Calculated properties

| compound | functional | remark | forward barrier E_a,fwd, referenced to the adsorbed reactant [eV] |
|---|---|---|---|
| the reaction SiHCl2* → SiHCl* + Cl* on Rh(100) | r²SCAN+rVV10//rev-vdW-DF2 | the same calculation in rev-vdW-DF2 missed its lab check; further bonds break past the saddle | 0.00 |